DFT results

Task: estimate the r2SCAN meta-GGA result for Al4PAs2Sb (No. 160) (pressure: 1.5 GPa).
Answer: a-axis length 4.036 Å, cell length c 39.69 Å, mass per unit volume 3.652 g/cm3, mean distance to the closest neighbouring atom 2.435 Å, smallest first-neighbour distance of arsenic 2.438 Å and largest As–ligand distance in the first coordination shell 2.462 Å

Task: estimate the rev-vdW-DF2 result for YIn2GaN4 (No. 156).
Answer: computed electronic band gap 0.61 eV

Q: What does SCAN give for Hf4AuC2As (No. 187)?
A: The E_f is -0.97 eV per atom.

Task: estimate the SOGGA result for MoNiAl (No. 74).
Answer: density of electronic states g(E) within roughly 0.2 eV on either side of the Fermi level 0.568 states/eV per atom

Q: What does PET-OMat-S (machine-learned potential) give for OsPdAs (No. 216)?
A: The E_f is 0.13 eV per atom.

Task: estimate the rMS-RPBEl result for alpha-hafnium.
Answer: computed electronic band gap 0.00 eV
Experimentally, it has a band gap of 0 eV (hcp, a metal, no gap).

Task: estimate the r2SCAN meta-GGA result for Pt3Ni3Ge2Si (No. 189).
Answer: E_f -0.46 eV per atom

Task: estimate the r2SCAN meta-GGA result for MgSnSe2 (No. 166) (remark: without LO-TO splitting).
Answer: highest Γ-point phonon frequency 229 1/cm